Computed values

gaseous AuBr, name: gold monobromide; G0W0@ωB97X-D3(BJ)//ωB97X-D3(BJ) (remark: not checked against measurements); binding energy of the occupied level numbered 1 from the HOMO, degenerate sets counted once 9.8 eV; binding energy of the occupied level numbered 2 from the HOMO, degenerate sets counted once 10.5 eV; binding energy of the occupied level numbered 3 from the HOMO, degenerate sets counted once 11.9 eV; binding energy of the occupied level numbered 4 from the HOMO, degenerate sets counted once 12.7 eV; binding energy of the occupied level numbered 5 from the HOMO, degenerate sets counted once 13.3 eV; binding energy of the occupied level numbered 6 from the HOMO, degenerate sets counted once 23.3 eV
amorphous ternary oxide containing indium and gallium in a mole ratio of 1 to 1, H atom (of a hydroxyl; nearest O at 0.973 and 1.80 Å; its O has In at 2.11 Å (which has 5 O), In at 2.12 Å (6 O)) at interstitial H (charge +1; as a hydroxyl; nearest metals In at 2.7 Å, In at 2.7 Å, In at 2.8 Å, Ga at 3.0 Å and Ga at 3.4 Å); LAK on r2SCAN geometries (remark: such values missed their lab check, which had only other elements; a learned potential made the glass); nuclear quadrupole coupling constant C_Q of ²H 0.264 MHz; EFG tensor asymmetry 0.07
rutile titanium(IV) oxide, substitutional F impurity at the O site paired with a substitutional F impurity at the O site, charge 0, spin 1, about C2 symmetry, nucleus: Ti with 6 O at 2.00 to 2.03 Å, with the most spin, mean of 2 alike; HSE06 hybrid DFT (remark: hardly checked against measurements for such a metal; the orbital term is left out, and may be large); A$_{dip}$(⁴⁷Ti) (A∥ = A$_{iso}$ + 2A_dip) 6.61 MHz
near-interface O vacancy in the La-doped HfO$_{2}$/SiO$_{2}$/Si(001) gate stack, 1.0 Å into the amorphous HfO2 from interface 2, the first interface of SiO2 with HfO2, total charge 0, reaction: the O vacancy + H2 → 2 H on its cations; HISS (remark: one path at one site in one model; not checked against measurements); energy of the initial state with respect to the neutral site plus free H$_{2}$ 0.20 eV; energy at the top of the minimum-energy path relative to the unreacted neutral site and isolated H$_{2}$ 0.79 eV; final-state energy relative to the isolated neutral site and gas-phase H$_{2}$ -0.49 eV